Hg4TeSe3 [P-43m] by rSCAN (remark: doubtful: it includes the strain energy of another functional's geometry) => mixing energy relative to HgTe and HgSe in the F-43m structure 8.082 meV/atom